Computed values

- P-31c Ti6O(0001) on F-43m GaSb(111)A: r²SCAN+rVV10 minimum interfacial distance 2.63 Å, interfacial dipole energy 0.99 eV